Calculated properties

r2SCAN+D4 predicts that the (0001) surface of Bi4Te3Se3 (R3m) has a surface energy γ of 0.13 J/m2.

r2SCAN, from the Fermi surface gives Nb5Ga3 (No. 140) a direction-averaged plasma frequency of 2.71 eV.

r2SCAN gives Sr2La2O5 (Cmcm) a ρ_calc of 5.62 g/cm^3 and a cohesion energy of 6.16 eV/atom.

r2SCAN+rVV10 predicts that Mn3Pd7 (C2/m) has a ρ_calc of 10.32 g/cm^3, a formation energy with respect to competing phases of 8 meV/atom, a cohesion energy of 4.56 eV/atom and a DOS at the Fermi level of 0.52 per eV per atom.

r2SCAN+rVV10 gives Sb2SeBr (No. 166) a bulk modulus B_0 of 25 GPa.

r2SCAN gives MgNiAl3 (No. 123) a net transport spin polarization along the majority-spin direction of 0.00 %, a smallest principal plasma frequency of 3.99 eV, an intraband plasma frequency maximised over crystal directions of 7.90 eV, an electron mean free path–resistivity product λρ_0 of 9.9 10⁻¹⁶ Ω m², a best-axis resistivity scaling figure of merit ρ_0 × λ of 7.6 10⁻¹⁶ Ω m² and a highest ρλ among the transport axes of 24.3 10⁻¹⁶ Ω m².

r2SCAN predicts that Tl2Te2O5 (No. 14) has a r2SCAN electronic dielectric constant of 5.20.

r2SCAN+rVV10 gives the (100) surface plane of AcVO4 (No. 14) a surface energy γ of 0.75 J/m2.

r2SCAN gives the (110) surface plane of NaGaGe2O6 clinopyroxene an IP of 7.98 eV.

full matrix elements in PBEsol, on HSE06's bands gives chalcopyrite NaPN2 (I-42d) a μ_n computed using full matrix elements of 46 cm2/V·s and a hole mobility calculated with full matrix elements of 6 cm2/V·s.

r2SCAN gives the (103) surface plane of Li2LaTa2O7 (No. 139) a surface energy γ of 0.98 J/m2.

r2SCAN+rVV10 gives YMo2SbO9 (No. 15) a DOS effective mass of electrons m_de of 3.32 mₑ, a hole density-of-states effective mass of 9.96 mₑ, a smallest vertical gap to the next band up among states near the conduction band edge of 0.03 eV, a m*_e along the lightest axis of 1.89 mₑ, an electron effective mass in the heaviest direction of 3.71 mₑ and an energy separation between the CBM and the opposite-spin conduction band edge of 0.00 eV.

Boltzmann transport with scattering in proportion to the density of states (r2SCAN's bands fitted to HSE06's, with spin-orbit coupling) gives InSbTe3 (No. 160) (temperature: 300, bands: hse06) a S (undoped, T = 300 K, τ⁻¹ ∝ DOS) of 69 μV/K.

Experimentally, Ga2O3 (C2/m) has a density of 5.88 g/cm³ (β, X-ray density) and a cohesive energy of 4.94 eV per atom (heats of formation). r2SCAN+rVV10 predicts that beta-Ga2O3 (No. 12) has a ρ_calc of 5.98 g/cm^3 and a cohesion energy of 5.07 eV/atom.

r2SCAN, from the elastic constants gives Ca2ZnTe2S (Cmc21) a polycrystalline longitudinal sound velocity of 4.05 km s⁻¹, a transverse elastic wave velocity v_t of the polycrystalline material of 2.39 km s⁻¹ and an elastic Debye temperature of 255 K.

r2SCAN gives V6Mo5Rh (No. 71) a modulus of rigidity of 97 GPa and a Young's modulus (Y) of 257 GPa.

r2SCAN gives Cd2Mn3O8 (No. 12) a ρ_calc of 5.90 g/cm^3, a formation energy with respect to competing phases of -39 meV/atom and a cohesion energy of 4.51 eV/atom.

r2SCAN gives Ti5Se4 (No. 87) a volume per atom of 18.5 Å³/atom.

r2SCAN+rVV10 gives CuSe3Br (No. 53) a bulk modulus B_0 of 25 GPa.

r2SCAN+rVV10 predicts that Sr8AuN4 (No. 166) has a ρ_calc of 4.34 g/cm^3, a formation energy with respect to competing phases of -2 meV/atom, a cohesion energy of 3.70 eV/atom and a DOS at the Fermi level of 0.22 per eV per atom.

r2SCAN+U gives CaMnO3 (Pnma) a modulus of rigidity of 114 GPa and a Young's modulus (Y) of 287 GPa.

Boltzmann equation in r2SCAN, with Mg's mass set to 55.9 gives karrooite (MgTi2O5) (No. 63) (temperature: 300, mass of: Mg, mass: 55.9) an off-diagonal share of the phonon thermal conductivity at room temperature from r2SCAN Boltzmann transport with one atomic species assigned a different mass of 7.66 %, a Γ_4ph/Γ_total of heat-carrying phonons at room temperature (r2SCAN, BTE, mass of one element changed) of 7.0 %, a Λ_50 at room temperature (phonon BTE, r2SCAN, mass of one element changed) of 54.4 nm, a lattice thermal conductivity along the a axis at room temperature from the Boltzmann transport equation in r2SCAN with the atomic mass of one element changed of 9.66 W/m-K, a κ_L along b at room temperature (r2SCAN, phonon BTE, modified mass for one element) of 8.37 W/m-K and a lattice thermal conductivity along the c axis at room temperature (BTE, r2SCAN, one element's mass modified) of 8.72 W/m-K.

HSE06 gives RbLiZn2O3 (No. 136) a computed E_g (direct) of 3.65 eV and a computed band-gap energy (incl. SOC) of 3.65 eV.

r2SCAN, with independent particles predicts that Ho6HgSe4 (No. 63) has a k (film, λ = 365 nm) of 1.38 and an optical constant n of the film at a wavelength of 365 nm of 1.95.

r2SCAN gives Sr3Ga3N5 (No. 2) a phonon thermal conductivity κ_ph in the direction where it is highest, from the Boltzmann equation with r2SCAN at room temperature of 4.31 W/m-K.

r2SCAN+rVV10 predicts that chalcopyrite AgGaTe2 has a computed Kane energy E_P of the lowest direct interband transition of 3.41 eV.

HSE06+D3 predicts that Bi2Se2S (No. 166) has a volume per atom of 26.3 Å³/atom.

HSE06 predicts that Li2CdSnTe4 (No. 82) has a computed E_g (direct) of 1.95 eV.

PBEsol gives Pd5Pt2 (No. 12) a ρ_calc of 14.93 g/cm^3, a formation energy with respect to competing phases of 8 meV/atom and a DOS at the Fermi level of 2.08 per eV per atom.

r2SCAN gives LaHgPb (P63/mmc) a volume per atom of 29.8 Å³/atom.

perturbation theory (r2SCAN) gives MgGe2O3 (No. 62) a high-frequency dielectric constant used as input to AMSET of 5.4.

r2SCAN gives Pb2MgUO6 (No. 14) a modulus of rigidity of 42 GPa and a Young's modulus (Y) of 109 GPa.